Simulation summary

N4TaZr4 (I4/m), V_Zr^0 center, at the Zr-rich extreme / r²SCAN / formation energy without structural relaxation: 4.21 eV / change in net magnetic moment: 0.0 μ_B
CsCl-type SSr, S_Sr + Sr_S antisite pair, charge: 0 / r²SCAN / energy required to interchange two atoms on nearby lattice sites: 3.81 eV
Zn8TeSe7 (F-43m), Er on Zn's site, site 16e at 0.62 0.62 0.62, in the growth that favours it most / r²SCAN with HSE06 band edges / formation energy at the VBM for charge state +1: -0.16 eV / formation energy at the VBM for charge state 0: 1.95 eV
In2PdSr (Cmcm), isolated Mn solute atom / r²SCAN (remark: it replaces In; with a chemical potential of -0.63 eV for the replaced atom) / solution energy E_sol (elemental solute reference): 0.22 eV
monoclinic Ga2O3, Si_Ga-C_O associate / r²SCAN / binding energy of the complex for C_O^0 + Si_Ga^+ → (C_O-Si_Ga)^+ (positive if bound): -0.15 eV / binding energy of the complex for C_O^- + Si_Ga^+ → (C_O-Si_Ga)^0 (positive if bound): 0.51 eV / binding energy of the complex for C_O^2- + Si_Ga^+ → (C_O-Si_Ga)^- (positive if bound): 0.90 eV
(001)-oriented Ga2Ir3Mg surface (P4/mmm), outermost layer a half layer of Ir, subsurface Ga / r²SCAN / surface energy: 2.34 J/m2
Ag2CdSiTeS3 (Cm), (110) surface, ending in half a plane of Te over Ag, from the bulk band edges / HSE06 / CBM depth below vacuum: 4.71 eV
(110)-oriented CrF5 surface (Pbcm), outermost layer F, subsurface 2 F, from the bulk band edges / r²SCAN+U+rVV10 / CBM depth below vacuum: 8.23 eV
Zn0.636Cd0.364Se (P63mc), randomly mixed alloy / r²SCAN+rVV10 / average volume per atom: 24.4 A^3/atom
(40-1)-oriented RhS6Ta2 surface (C2/m), outermost layer S, subsurface S, Ta, S and Rh / r²SCAN+rVV10 / mean in-plane tensile surface stress: 0.5 N/m
Ba3B6O11F2 (P21) / r²SCAN / formation enthalpy: -3.04 eV/atom
(01-12)-oriented LiO6RuSr3 surface (R-3c), outermost layer a half layer of LiSr, subsurface O, from the bulk band edges / HSE06 / CBM depth below vacuum: 1.08 eV